With r²SCAN, we obtain for an O atom (bonded to 2 In and 2 Zn; to 3 In and 2 Zn without the defect; 2.79 Å from the defect) at an O vacancy with one H 3.4 Å away (charge -1; as H on metal; the missing O was bonded to 3 In and 1 Zn; the metals nearest to the vacant site are In at 1.7 Å, Zn at 2.0 Å, Zn at 2.2 Å, Zn at 2.7 Å and Zn at 3.0 Å) in a-InZnO (In:Zn = 1:3) (remark: not checked against measurements; a learned potential made the glass; it may ionize in a larger cell; metals trap two of the electrons, and in HSE06 such forms are almost never as stable as charge +1; without the cell's charged background, about 0.2 eV higher per unit of positive charge; with the core hole its sign may differ) an O 1s binding energy shift in the initial-state approximation, relative to the O mean in the pristine film of 0.04 eV and an initial-state contribution to the O 1s binding energy shift, referenced to the same atom with no defect present of 0.10 eV.
With r²SCAN, we obtain for an O atom (bonded to 2 In and 2 Zn; 3.95 Å from the defect) at an O vacancy (charge +2; the missing O was bonded to 3 In; nearest metals In at 2.1 Å, In at 2.3 Å, In at 2.4 Å, In at 3.0 Å and In at 3.2 Å) in amorphous oxide with a metal composition of In:Ga:Zn = 5:1:6 (remark: not checked against measurements; a learned potential made the glass; without the cell's charged background, about 0.2 eV higher per unit of positive charge; with the core hole its sign may differ) an O 1s binding energy shift in the initial-state approximation, relative to the O mean in the pristine film of 0.00 eV and an initial-state contribution to the O 1s binding energy shift, referenced to the same atom with no defect present of 0.27 eV.
Calculations on an O atom (bonded to 2 Ga and 2 Zn; 2.97 Å from the defect) at interstitial H (charge -1; as a hydroxyl; nearest metals Zn at 2.4 Å, Zn at 2.5 Å, Ga at 2.6 Å, Ga at 2.7 Å and Zn at 2.7 Å) in amorphous Ga-Zn oxide (Ga:Zn = 1:1) with r²SCAN (remark: not checked against measurements; a learned potential made the glass; metals trap two of the electrons; includes a lasting rearrangement of the glass; without the cell's charged background, about 0.2 eV higher per unit of positive charge; with the core hole its sign may differ) yield an O 1s binding energy shift in the initial-state approximation, relative to the O mean in the pristine film of -0.36 eV and an initial-state contribution to the O 1s binding energy shift, referenced to the same atom with no defect present of -0.01 eV.
Calculations on an O atom (bonded to 1 Ga and 2 Zn; 3.06 Å from the defect) at an O vacancy (charge +2; the missing O was bonded to 1 Ga and 3 Zn; nearest metals Zn at 2.0 Å, Zn at 2.4 Å, Zn at 2.6 Å, Ga at 2.6 Å and Zn at 3.0 Å) in amorphous Ga-Zn oxide (Ga:Zn = 1:5) with r²SCAN (remark: not checked against measurements; a learned potential made the glass; without the cell's charged background, about 0.2 eV higher per unit of positive charge; with the core hole its sign may differ) yield an O 1s binding energy shift in the initial-state approximation, relative to the O mean in the pristine film of -0.47 eV and an initial-state contribution to the O 1s binding energy shift, referenced to the same atom with no defect present of 0.07 eV.
With r²SCAN, we obtain for an O atom (bonded to 1 In, 2 Ga and 1 Zn; 2.54 Å from the defect) at interstitial H (charge -1; as H on metal; nearest metals Ga at 1.6 Å, Ga at 1.6 Å, Ga at 2.5 Å, Ga at 3.1 Å and Ga at 3.3 Å) in amorphous oxide with a metal composition of In:Ga:Zn = 1:4:1 (remark: not checked against measurements; a learned potential made the glass; usually not the lowest form at this charge; includes a lasting rearrangement of the glass; without the cell's charged background, about 0.2 eV higher per unit of positive charge; with the core hole its sign may differ) an O 1s binding energy shift in the initial-state approximation, relative to the O mean in the pristine film of 0.17 eV and an initial-state contribution to the O 1s binding energy shift, referenced to the same atom with no defect present of 0.14 eV.
Calculations on an O atom (bonded to 2 In, 1 Ga and 1 Zn; 2.76 Å from the defect) at an O vacancy holding two H (charge 0; as two H on metals; the missing O was bonded to 1 In, 1 Ga and 1 Zn; nearest metals Zn at 1.8 Å, Ga at 2.1 Å, In at 2.6 Å, Ga at 3.1 Å and Ga at 3.2 Å) in amorphous In-Ga-Zn oxide (In:Ga:Zn = 1:2:1) with r²SCAN (remark: not checked against measurements; a learned potential made the glass; with the core hole its sign may differ) yield an O 1s binding energy shift in the initial-state approximation, relative to the O mean in the pristine film of -0.17 eV and an initial-state contribution to the O 1s binding energy shift, referenced to the same atom with no defect present of -0.05 eV.
With r²SCAN, we obtain for an O atom (bonded to 3 Ga; 2.34 Å from the defect) at interstitial H (charge -1; as a hydroxyl; nearest metals Ga at 2.3 Å, Ga at 2.7 Å, Ga at 2.7 Å, Ga at 2.7 Å and In at 2.8 Å) in a-InGaO (In:Ga = 1:5) (remark: not checked against measurements; a learned potential made the glass; metals trap two of the electrons, and in HSE06 such forms are almost never as stable as charge +1; includes a lasting rearrangement of the glass; without the cell's charged background, about 0.2 eV higher per unit of positive charge; with the core hole its sign may differ) an O 1s binding energy shift in the initial-state approximation, relative to the O mean in the pristine film of 0.32 eV and an initial-state contribution to the O 1s binding energy shift, referenced to the same atom with no defect present of 0.02 eV.
With r²SCAN, we obtain for an O atom (neighbours Ga at 1.84 Å (which has 4 O), Ga at 1.90 Å (4 O), Ga at 1.93 Å (4 O); 2.56 Å from the defect) at an O vacancy holding one H (charge +1; as H on metal; the missing O was bonded to 2 Ga and 1 Zn; nearest metals Ga at 1.9 Å, Zn at 2.0 Å, Ga at 2.5 Å, Ga at 2.5 Å and Zn at 3.5 Å) in a-GaZnO (Ga:Zn = 2:1) (remark: not checked against measurements; a learned potential made the glass; includes a lasting rearrangement of the glass; without the cell's charged background, about 0.2 eV higher per unit of positive charge; with the core hole its sign may differ) an O 1s binding energy shift in the initial-state approximation, relative to the O mean in the pristine film of 0.98 eV and an initial-state contribution to the O 1s binding energy shift, referenced to the same atom with no defect present of 0.94 eV.
Calculations on an O atom (bonded to 3 In and 1 Zn; 2.82 Å from the defect) at interstitial H (charge -1; as H on metal; nearest metals In at 1.8 Å, Zn at 2.4 Å, Zn at 2.5 Å, In at 2.8 Å and Zn at 3.0 Å) in amorphous In-Ga-Zn oxide (In:Ga:Zn = 2:1:3) with r²SCAN (remark: not checked against measurements; a learned potential made the glass; usually not the lowest form at this charge; without the cell's charged background, about 0.2 eV higher per unit of positive charge; with the core hole its sign may differ) yield an O 1s binding energy shift in the initial-state approximation, relative to the O mean in the pristine film of -0.14 eV and an initial-state contribution to the O 1s binding energy shift, referenced to the same atom with no defect present of -0.34 eV.
With r²SCAN, we obtain for an O atom (bonded to 2 In and 2 Zn; 3.24 Å from the defect) at an O vacancy (charge +2; the missing O was bonded to 2 In and 2 Zn; nearest metals Zn at 2.3 Å, In at 2.3 Å, In at 2.4 Å, Zn at 2.9 Å and Zn at 3.2 Å) in amorphous In-Ga-Zn oxide (In:Ga:Zn = 1:1:2) (remark: not checked against measurements; a learned potential made the glass; includes a lasting rearrangement of the glass; without the cell's charged background, about 0.2 eV higher per unit of positive charge; with the core hole its sign may differ) an O 1s binding energy shift in the initial-state approximation, relative to the O mean in the pristine film of 0.01 eV and an initial-state contribution to the O 1s binding energy shift, referenced to the same atom with no defect present of 0.01 eV.
Calculations on an O atom (bonded to 2 In and 2 Zn; 3.81 Å from the defect) at interstitial H (charge +1; as a hydroxyl; nearest metals Ga at 2.3 Å, Ga at 2.6 Å, In at 2.8 Å, Zn at 2.9 Å and In at 3.0 Å) in amorphous InGaZnO4 (cooled at 3 K/ps) with r²SCAN (remark: not checked against measurements; a learned potential made the glass; includes a lasting rearrangement of the glass; without the cell's charged background, about 0.2 eV higher per unit of positive charge; with the core hole its sign may differ) yield an O 1s binding energy shift in the initial-state approximation, relative to the O mean in the pristine film of 0.20 eV and an initial-state contribution to the O 1s binding energy shift, referenced to the same atom with no defect present of 0.04 eV.
With r²SCAN, we obtain for an O atom (bonded to 4 In; 2.84 Å from the defect) at an O vacancy (charge +2; the missing O was bonded to 4 In; nearest metals In at 1.8 Å, In at 2.4 Å, In at 2.9 Å, In at 3.0 Å and Zn at 3.2 Å) in amorphous In-Zn oxide (In:Zn = 5:1) (remark: not checked against measurements; a learned potential made the glass; without the cell's charged background, about 0.2 eV higher per unit of positive charge; with the core hole its sign may differ) an O 1s binding energy shift in the initial-state approximation, relative to the O mean in the pristine film of 0.48 eV and an initial-state contribution to the O 1s binding energy shift, referenced to the same atom with no defect present of -0.04 eV.